Computed values

tetragonal Mg2IrSi2 (space group P4/mbm), neutral missing magnesium atom (VMg), pure-element reservoirs, 40-atom supercell by r2SCAN -> ΔE_f 1.7 eV
orthorhombic NbRhP (space group Pnma), neutral missing niobium atom (VNb), pure-element reservoirs, 24-atom supercell by PBEsol -> ΔE_f 1.7 eV
hexagonal Hf4GaC2Se (space group P-6m2), neutral missing carbon atom (VC), pure-element reservoirs, 32-atom supercell by HSE06 (remark: doubtful: it includes the strain energy of another functional's geometry) -> ΔE_f 3.6 eV
Hf5Mo5Ge6 (space group P321), neutral Hf vacancy (15-fold site), 32-atom cell, from the pure elements by LDA (remark: doubtful: it includes the strain energy of another functional's geometry) -> ΔE_f 2.9 eV
trigonal HfTaSSe3 (space group P3m1), neutral sulfur self-interstitial (S_i), pure-element reservoirs, 24-atom supercell by SevenNet-0 (machine-learned potential) (remark: doubtful: it includes the strain energy of another functional's geometry) -> ΔE_f 1.0 eV
monoclinic Nb4VSi3 (space group C2/c), neutral missing silicon atom (Va_Si) (next to 8 Nb and 2 V), pure-element reservoirs, 32-atom supercell by PBEsol -> ΔE_f 4.4 eV
orthorhombic Cd3ZnS2Se2 (space group Cmm2), neutral missing cadmium atom (VCd) (site 1 of 2), pure-element reservoirs, 32-atom supercell by HSE06 (remark: doubtful: it includes the strain energy of another functional's geometry) -> ΔE_f 4.7 eV
tetragonal Cs2AgPbCl6 (space group I4/m), neutral silver-on-lead antisite (AgPb), pure-element reservoirs, 40-atom supercell by PBEsol (remark: doubtful) -> ΔE_f 2.3 eV
monoclinic NbMo3S7Se (space group Cm), neutral missing sulfur atom (VS) (site 2 of 7), pure-element reservoirs, 24-atom supercell by BEEF-vdW (remark: doubtful: it includes the strain energy of another functional's geometry) -> ΔE_f 2.9 eV
In3Al3PAs5 (space group R3), neutral P-on-Al antisite (site 2 of 3), 24-atom cell, from the pure elements by PBEsol -> ΔE_f 2.4 eV
Mg3Cd3STe5 (space group P3m1), neutral S vacancy, 48-atom cell, from the pure elements by PBEsol -> ΔE_f 2.5 eV
BaPtZn (space group P63/mmc), neutral Pt vacancy, 36-atom cell, from the pure elements by PET-OMAD-S (machine-learned potential) -> ΔE_f 1.7 eV
cubic Ba2ZrTiO6 (space group Fm-3m), neutral barium-on-titanium antisite (BaTi), pure-element reservoirs, 40-atom supercell by mBEEF (remark: doubtful: it includes the strain energy of another functional's geometry) -> ΔE_f 10.1 eV
HfGaAl2 (space group I4/mmm), neutral Hf vacancy, 36-atom cell, from the pure elements by PET-OMat-S (machine-learned potential) -> ΔE_f 2.5 eV
Li2SO4 (space group Cmcm), neutral Li vacancy (4-fold site), 42-atom cell, from the pure elements by r2SCAN -> ΔE_f 5.5 eV
orthorhombic ordered Hf0.75Zr0.25Ru (space group Pmmm), neutral zirconium-on-ruthenium antisite (ZrRu) (next to 4 Hf and 4 Zr), pure-element reservoirs, 32-atom supercell by PBEsol -> ΔE_f 2.5 eV
hexagonal Sr3RhN3 (space group P6_3/m), neutral missing nitrogen atom (VN), pure-element reservoirs, 28-atom supercell by LDA (remark: doubtful: it includes the strain energy of another functional's geometry) -> ΔE_f 2.1 eV
trigonal ScCoP (space group P31m), neutral missing phosphorus atom (VP) (next to 6 Co and 3 Sc), pure-element reservoirs, 27-atom supercell by r2SCAN -> ΔE_f 2.7 eV
Al8PAs3Sb4 (space group Pm), neutral Al vacancy (site 5 of 8), 32-atom cell, from the pure elements by r2SCAN -> ΔE_f 2.8 eV
BaIrRhP2 (space group I-4m2), neutral Ba vacancy, 25-atom cell, from the pure elements by r2SCAN+SOC -> ΔE_f 2.4 eV
monoclinic Mg4Zn4S7Se (space group Pm), neutral missing zinc atom (VZn) (site 4 of 4), pure-element reservoirs, 32-atom supercell by MACE-MPA-0 (machine-learned potential) -> ΔE_f 3.6 eV
trigonal SrLaIr (space group P3m1), neutral lanthanum self-interstitial (La_i), pure-element reservoirs, 27-atom supercell by GAM (remark: doubtful: it includes the strain energy of another functional's geometry) -> ΔE_f 1.0 eV
orthorhombic Sc3HfCo4 (space group Pmmm), neutral missing scandium atom (VSc) (8-fold site), pure-element reservoirs, 32-atom supercell by WC (remark: doubtful: it includes the strain energy of another functional's geometry) -> ΔE_f 4.1 eV
cubic Rb2TcCl6 (space group Fm-3m), neutral missing rubidium atom (VRb), pure-element reservoirs, 36-atom supercell by r2SCAN+SOC -> ΔE_f 4.4 eV
orthorhombic InCu3Ga4O8 (space group Pmm2), neutral missing copper atom (VCu) (site 2 of 3), pure-element reservoirs, 32-atom supercell by PBEsol -> ΔE_f 0.4 eV
hexagonal Sc4InGeC2 (space group P-6m2), neutral indium-on-scandium antisite (InSc) (site 1 of 2), pure-element reservoirs, 32-atom supercell by PBEsol -> ΔE_f 2.4 eV
Mg3La4Zn (space group P4/mmm), neutral Zn-on-La antisite (14-fold site), 32-atom cell, from the pure elements by SevenNet-0 (machine-learned potential) -> ΔE_f 0.6 eV
MgV2Cl6 (space group C2/m), neutral Cl vacancy (next to 2 Mg and 1 V), 27-atom cell, from the pure elements by MACE-MPA-0+D3(BJ) (machine-learned potential) (remark: not the ground state) -> ΔE_f 4.1 eV
ScRuGa (space group P-62m), neutral Sc-on-Ru antisite, 27-atom cell, from the pure elements by LDA (remark: doubtful: it includes the strain energy of another functional's geometry) -> ΔE_f 0.3 eV
Sc3TiN4 (space group Cmmm), neutral Ti-on-Sc antisite (site 1 of 2), 32-atom cell, from the pure elements by r2SCAN -> ΔE_f 0.8 eV
W3MoSe6Te2 (space group Imm2), neutral Mo-on-Te antisite, 24-atom cell, from the pure elements by PBEsol (remark: doubtful: it includes the strain energy of another functional's geometry) -> ΔE_f 4.3 eV
tetragonal CaLa9Y2 (space group P4/mmm), neutral missing lanthanum atom (VLa) (site 1 of 4), pure-element reservoirs, 24-atom supercell by r2SCAN -> ΔE_f 1.3 eV